First-principles data

(110) Al surface, film thickness 14.2 Å by DFT-PBEsol => average nearest-neighbor distance 2.802 Å, height difference between the highest and lowest nuclei in the film 12.62 Å, shortest interatomic distance 2.789 Å
Zr2CN (R-3m), neutral O interstitial, 28-atom cell, from the pure elements by DFT-PBE (remark: doubtful: it includes the strain energy of another functional's geometry) => E_form 0.22 eV
TiZr2GeO8 (Pmmm, #47), N_O defect (next to 2 Ge and 1 Zr), site fraction 1/24 by DFT (LDA) => calculated maximum gap around the Fermi energy 0.726 eV, calculated E_LUMO − E_HOMO 0.726 eV
cubic perovskite MnKF3, Sr_K defect, site fraction 1/8 by DFT-PBEsol => a 4.199 Å, average distance from the impurity site to the 12 nearest atoms 2.779 Å, relative change in volume per atom 1.232 %
NaK (Pm-3m, #221) by DFT-PBE => incompressibility 7 GPa
ZnRu2Ge (P4/mmm, #123), Zn_Ge⁰ defect, 32-site supercell by DFT-PBEsol => mean outward displacement of first-shell atoms from the defect site 0.043 Å, greatest distance moved by any host atom 0.051 Å
TiZrHf2S8, nanosheet by DFT-HSE06 => electron affinity (EA) 5.18 eV
Mo3WN4 (P-3m1, #164), V_Mo⁰ defect (site 1 of 2), 32-site supercell by DFT-PBE (remark: doubtful: the average over energy may be far from the value at the Fermi level itself, and can even change the other way) => DOS within ~0.4 eV of E_F 0.394 states/eV per atom
ZrHf3N4 (I4/mmm, #139), C_N defect (next to 5 Hf and 1 Zr), 12.5% C doping by DFT-PBE => DOS within ~0.4 eV of E_F 0.282 states/eV per atom
Si3C2Ge (C2221) by HSE06@PBE => calculated bandgap 1.00 eV
FeTa2O6 (P42/mnm), (100) surface, 7.2 Å film by DFT-HSE06 => net magnetic moment μ 0.44 μB per atom
szomolnokite (H2FeSO5), V_O⁰ defect (next to 2 H), 36-site supercell by DFT-r2SCAN (remark: not the ground state) => net magnetic moment of the simulation cell (spin only) 16 Bohr magnetons, largest on-site spin moment 3.735 Bohr magnetons
(010) Ge2N2O surface (Cc, #9), film thickness 10.8 Å by DFT-PBEsol => surface formation energy 1.50 J m-2
quartz-type BeF2 (P3121, #152), Al_Be defect, site fraction 1/9 by DFT-PBEsol => net magnetic moment of the simulation cell (spin only) 1 Bohr magnetons, largest on-site spin moment 0.243 Bohr magnetons
Ge2BiSb3Te8 (Cm, #8), nanosheet, number of layers: 1 by DFT-PBEsol (remark: doubtful) => IP 4.58 eV
rock-salt BaS (Fm-3m) by DFT-r2SCAN => calculated bandgap 2.52 eV; vs lab value: band gap = 3.81 eV (NaCl structure, 2 K, indirect, X-Gamma)
(11-20) AlGaN2 surface (R-3m, #166), film thickness 8.8 Å by DFT-PBEsol => average nearest-neighbor distance 1.963 Å, height difference between the highest and lowest nuclei in the film 7.203 Å, shortest interatomic distance 1.914 Å
FeNiTe2 (P-3m1) by PBE+rVV10L (remark: doubtful: it includes the strain energy of another functional's geometry) => E_f -0.04 eV atom⁻¹
Cd2STe (R3m, #160), Te_S⁰ defect, pure-element reservoirs, 28-atom supercell by DFT-PBE (remark: doubtful: it includes the strain energy of another functional's geometry) => E_form 0.61 eV
alpha-AlLiO2 (R-3m, #166), F_i⁰ defect, 28-site supercell by DFT (LDA) => greatest distance moved by any host atom 0.449 Å
hexagonal Ge2Sb2Te5 (P-3m1), neutral Sb vacancy, 36-atom cell by rev-vdW-DF2 => mean outward displacement of first-shell atoms from the defect site -0.042 Å, greatest distance moved by any host atom 0.260 Å
GaAs, V_Ga⁰ defect, 32-site supercell by DFT-r2SCAN (remark: doubtful: the moment doesn't fit the electron count, so bands are partly filled on this k-mesh) => net magnetic moment of the simulation cell (spin only) 1.889 Bohr magnetons, largest on-site spin moment 0.134 Bohr magnetons
(11-20) NiPtFe surface (P3m1, #156), film thickness 5.3 Å by EAM (force field) => surface formation energy 2.46 J m-2
RhZn5Ti2 (I4/mmm, #139) by LAK (remark: doubtful: it includes the strain energy of another functional's geometry) => alloy formation enthalpy from the Pm-3m parent compounds TiRh3 and TiZn3 1.661 meV atom⁻¹